First-principles data

crystal & space group & method & remark & result \\
\hline
monoclinic ScPdZn11 & C2/m, No. 12 & DFT-r2SCAN & - & Sc 3d PDOS per atom integrated over occupied states 2.3; normalized first moment of the occupied Sc 3d projected density of states about EF -1.51 eV; Pd 4d PDOS per atom integrated over occupied states 9.6; normalized first moment of the occupied Pd 4d projected density of states about EF -3.68 eV; Zn 3d PDOS per atom integrated over occupied states 10; normalized first moment of the occupied Zn 3d projected density of states about EF -7.71 eV \\
Rb2TaSeCl5 & I4mm & DFT-r2SCAN & - & r2SCAN gap without SOC 2.11 eV \\
monoclinic PdGa2Br6Cl2 & C2/m, No. 12 & r²SCAN+rVV10 & - & me* (DOS) 9.5 m_0; conduction-band effective DOS at room temperature 7.3e+20 cm⁻³; energy separation to the next conduction band 2.06 eV; mh 8.2 m_0; effective hole mass for density of states calculations 9.6 m_0; valence band effective density of states Nv at room temperature 7.4e+20 cm⁻³ \\
tetragonal ordered YPt2Ga0.5Al1.5 & P-4m2, No. 115 & DFT-r2SCAN & - & bulk elastic modulus 142 GPa \\
YZr2In & Cmcm & DFT-r2SCAN & - & unscreened free-carrier plasma energy ħω_p 2.79 eV; smallest principal Drude plasma energy ħω_p 1.54 eV; energy of the lowest plasmon mode 13.11 eV; −ε1/ε2 at 633 nm 0.20; solar absorptivity of the opaque material 43 %; daylight transmission at 10 nm thickness 31 % \\
triclinic Ba3(PSe4)(PO4) & P-1, No. 2 & DFT-r2SCAN & - & electron band mass 0.73 m_0 \\
monoclinic LaCe2Ge & P2_1/m, No. 11 & DFT-r2SCAN & - & atomic volume 27.4 Å3/atom \\
cubic Rb2LiCeI6 & Fm-3m, No. 225 & r²SCAN+U & - & EFG Vzz (Rb) 0.00 ×10²¹ V/m²; EFG Vzz (Li) 0.00 ×10²¹ V/m²; EFG Vzz (Ce) 0.00 ×10²¹ V/m²; EFG Vzz (I) 11.4 ×10²¹ V/m²; electric field gradient asymmetry η at the iodine nucleus 0.00; I NQCC (absolute value) 190 MHz \\
RbLi4Cu3F12 & Im-3 & DFT-r2SCAN & - & small-sphere absorption in water over the 400–700 nm range 1.9 μm²/μm³; small-sphere absorption in water over the 700–1350 nm range 0.39 μm²/μm³ \\
YbUPo4 & Imm2 & r²SCAN+rVV10 & Two compounds that might be among its lowest competing phases, U11Po20 (structure by analogy, space group P4, with 31 atoms in its primitive cell) and U3Po5 (structure by analogy, space group Pnma, with 32 atoms in its primitive cell), went uncalculated, so the energy above the hull may be too low & E above hull 39 meV per atom \\
rhombohedral Ba6Ca6Mg(CO3)13 & R3, No. 146 & DFT-HSE06 & - & calculated direct gap Eg^dir 6.71 eV; calculated Eg (with SOC) 6.67 eV \\
Ca2LaSnO & P4/mmm & DFT-r2SCAN & - & N(EF) including spin-orbit coupling 0.58 per eV per atom \\